First-principles data

Formula & Symmetry & System & Functional & Remark & Result \\
\hline
orthorhombic Al$_3$Ag$_7$ & Pmm2, No. 25 & (110)-oriented surface, 9.4 Å slab & vdW-DF3-opt2 & doubtful: it includes the strain energy of another functional's geometry & surface energy 0.94 J/m2 \\
orthorhombic Ni$_4$PtLa$_2$Sb$_3$ & C222, No. 21 & Cd$_\text{Sb}$ (5-fold site), site fraction 1/9 & r²SCAN & - & density of electronic states g(E) within roughly 0.4 eV on either side of the Fermi level 0.676 states/eV per atom \\
SrGa2Al & Pnma & (001) surface, 17.2 Å film & TASK & - & WF 3.18 eV \\
orthorhombic Ga$_4$SrBaTe$_8$ & C222, No. 21 & - & MACE-MPA-0 (machine-learned potential) & - & V/N 35.6 Å³ per atom \\
orthorhombic Al$_5$Zn$_2$Ba & Immm, No. 71 & (100)-oriented surface, 10.6 Å slab & vdW-DF2 & - & WF 3.79 eV \\
tetragonal SnAu & P4/mmm, No. 123 & (110)-oriented surface, 19.5 Å slab & PBEsol+D3(BJ) & doubtful: it includes the strain energy of another functional's geometry & surface energy 1.03 J/m2 \\
Cs4ZnAs2 & R-3m, no. 166 & (11-20) facet, 15.4 Å film & optB88-vdW & - & VBM depth below vacuum 1.89 eV \\
tetragonal AlAu$_3$Mn$_2$ & P4mm, No. 99 & (110)-oriented surface, 9.5 Å slab & HSE06 & - & WF 4.46 eV \\
CsKZn2As2 & P-3m1 & (11-20) surface, 10.5 Å film & HSE06 & - & average nearest-neighbor distance ⟨d$_{NN}$⟩ 2.735 angstrom; height difference between the highest and lowest nuclei in the film 9.843 angstrom; separation of the closest pair of atoms 2.301 angstrom \\
monoclinic Sc$_5$SiS$_5$ & C2/m, No. 12 & Hf$_\text{Sc}$ (site 1 of 3), site fraction 1/20 & HSE06 & - & density of electronic states g(E) within roughly 0.4 eV on either side of the Fermi level 0.195 states/eV per atom \\
tetragonal Mo$_2$RuVO$_{10}$ & P4, No. 75 & - & r²SCAN & - & density of electronic states g(E) within roughly 0.4 eV on either side of the Fermi level 0.191 states/eV per atom; spin polarization ratio near the Fermi energy 48.17 %; highest spin moment of any atom 0.691 μ_B \\
orthorhombic NiHf$_3$Ge$_2$ & Pnma, No. 62 & (001)-oriented surface, 10.2 Å slab & r²SCAN & - & density of electronic states g(E) within roughly 0.2 eV on either side of the Fermi level 0.611 states/eV per atom \\
cubic AlCu$_3$Te$_4$ & P-43m, No. 215 & Ga$_\text{Al}$, site fraction 1/4 & MACE-MPA-0 (machine-learned potential) & - & ΔE$_{sub}$ 0.64 eV \\
cubic HfAg$_3$NaS$_4$ & P-43m, No. 215 & Hg$_\text{Na}$, site fraction 1/4 & r2SCAN+rVV10 & - & ΔE$_{sub}$ 3.31 eV \\
cubic AcOH & F-43m, No. 216 & As$_\text{O}$, site fraction 1/8 & LAK & - & total spin moment per cell 1 μ_B; highest spin moment of any atom 0.336 μ_B \\
tetragonal Al$_8$Fe$_4$Lu & I4/mmm, No. 139 & neutral V$_\text{Al}$ (12-fold site), pure-element reservoirs, 26-atom supercell & optB88-vdW & doubtful: it includes the strain energy of another functional's geometry & formation enthalpy 2.25 eV \\